Calculated properties

Calculations on the reaction Ru(dmbd)(CO)3* → Ru(CO)3* + dmbd* on Ru(10-15) precovered with 11.8 H per nm² (1.69 nm² cell, dmbd: 2,3-dimethylbutadiene) with harmonic transition-state theory on r2SCAN+rVV10//rev-vdW-DF2 (remark: the same calculation in rev-vdW-DF2 missed its lab check on clean surfaces' barriers; DFT didn't follow the whole path; may be too fast, as any rise to the separated fragments isn't counted) yield a log10(sr) at 300 °C, with sr the reactive sticking coefficient without blocking by the layer of 0.0.